When ZnS (cubic, F-43m) at ambient pressure is measured, the band gap is 3.8 eV (single crystal).
Q: What does GW (G₀W₀@PBE) give for zinc-blende ZnS (space group F-43m) (at 4 GPa)?
A: The calculated electronic band gap is 3.3 eV.

Q: What does DFT-r2SCAN give for a 2D sheet of antimony tritelluride (Sb2Te3)?
A: The calculated electronic band gap is 0.9 eV.